Calculated properties

Gd,Ge-codoped t-HfO2 (P42/nmc) with 12.5% Gd and 6.25% Ge on the cation sublattice and 3.12% of O sites vacant for charge compensation, fully relaxed, single Hf26Gd4Ge2O62 SQS; HSE06 (remark: not checked against measurements; the tetragonal cell is distorted, and is tetragonal only on average; 4f levels left out); computed band gap (counting any defect levels): 5.87 eV
first intermediate along the reaction coordinate for breaking the Si-N bond of Si(NH2)2(OH)-NH2 (a cluster representing silicon nitride) with OH⁻ in aqueous medium, 3 further explicit waters, etchant at 1 mol/L, associative path; at this point: adduct; B3LYP-D4/C-PCM; r(Si–N_leaving): 1.788 Å
hydroxylated α-cristobalite SiO2(101) (single silanols, 4.9 OH/nm²), C atom (bonded to 3 H and Al; C-Al 1.94 Å) of intact adsorbed AlMe2Cl, surface coverage 0.61 nm⁻²; HSE06 ΔSCF on r2SCAN+rVV10 geometries (remark: not checked against measurements); ΔBE(C 1s) vs. C bonded to 3 H and Al in AlMe2Cl(g): -1.14 eV
amorphous InGaZnO4 capped with amorphous SiO2 (model no. 2), Ga atom (bonded to 5 O at 1.83 to 2.06 Å; 4.8 Å into the amorphous InGaZnO4 from the interface) in a stack; HSE06 ΔSCF (remark: atoms' shifts narrowly missed their lab check; one small model of the interface); Ga 2p core-level shift with respect to the mean binding energy in the a-InGaZnO4 interior: 0.20 eV
Rh [Fm-3m], interstitial C at the intrinsic stacking fault on (111); r²SCAN; QTAIM charge of C at the energetically most favorable site in the fault: -0.59 e; d_min(C–X) at the minimum-energy site in the fault, X = any neighbouring atom: 1.985 Å; carbon Bader net charge away from the fault (bulk-like site): -0.59 e; nearest-neighbor distance of C far from the fault: 1.999 Å; ΔV_rel at a site remote from the fault plane: 8.2 Å3
gas-phase ion-pair formation e⁻ + GaMe3(SMe2) → GaMe3⁻ + Me2S⁺ + e⁻; ωB97M-V//ωB97X-D3(BJ) (remark: not checked against measurements); thermochemical onset at 0 K: 9.30 eV
InN, F_i defect; HSE06; F–N nearest-neighbour bond length for charge +1: 1.55 Å; F–In nearest-neighbour bond length for charge 0: 2.24 Å; F–In nearest-neighbour bond length for charge -1: 2.23 Å
V_O near the a-Al2O3/a-InGa3Zn2O8 interface, interface 2, depth 5.0 Å into a-InGa3Zn2O8, CN(Ga) = 2, CN(Zn) = 2; TASK (remark: one site in one model; a metastable level in HSE06; the same calculation in HSE06 missed its lab check); (+1/0) charge transition level above the VBM of amorphous InGa3Zn2O8: 1.61 eV
amorphous mixed oxide of indium, gallium and zinc in the atomic proportions 3:1:2, In atom (bonded to 6 O at 2.11 to 2.33 Å), quenched structure 3, no defects; r2SCAN with semicore states (remark: such values missed their lab check, which had only other elements; a learned potential made the glass); ¹¹⁵In C_Q: -174 MHz
fluorinated β-Ga2O3(010) with 11.6 F/nm², ligand transfer F* + AlCl(CH3)2 → Cl* + AlF(CH3)2, which hands Cl to a top Ga atom (originally bonded to 3 F and 2 O; already with 2 Cl in place of as many F), simulation cell with a 1.37 nm² cross-section parallel to the surface; rev-vdW-DF2//r2SCAN+rVV10 (remark: not checked against measurements; other bonds change too; the surface is metastable, as it has a lower form); final-state energy before desorption, relative to the separated reactants: -1.47 eV
Ge dangling bond (backed by three Ge) with added F near the interface of nitrided GeO2 on Ge(001), distance from interface 1 into the Ge: 0.9 Å; HISS (remark: one site in one model; shallow levels aren't counted; a lower structure may be missing); stable charge q for E_V ≤ E_F ≤ E_C of Ge: 0.00 e
aqueous conversion of [Si(C3H2O4)(C3H3O4)(OH)(H2O)2] (octahedral, singlet, ligand bound by 3 carboxyl O, protonated at carboxyl O) to [Si(C3H3O4)2(OH)2] (tetrahedral, singlet, ligand bound by 2 carboxyl O, protonated at carboxyl O ×2), balanced by liquid water; ligand, in any protonation state: malonate; r2SCAN-D4/SMD//B3LYP-D4 with no outer waters (remark: not checked against measurements); Gibbs energy change under standard-state conditions at 25 °C: -10.3 kJ/mol